| Compound | Case | Functional | Mean length of its Ti-Ti bonds to the surface (before the kick) [Å] | Mean length of its Ti-Si bonds to the surface (before the kick) [Å] | Bader charge of the kicked Ti (before the kick) [e] | Mean Bader charge of the Si bonded to it (before the kick) [e] | Mean Bader charge of the Ti bonded to it (before the kick) [e] |
|---|---|---|---|---|---|---|---|
| bare C54-TiSi2(001) | recoil ejection of Ti from the surface, Ti kicked along the outward surface normal, bonded to the surface by 2 Ti-Ti and 8 Ti-Si bonds, 0.07 Å beneath the topmost atom, 1.57 nm² supercell, T = 0 K | r²SCAN | 3.17 | 2.70 | 1.18 | -0.59 | 1.19 |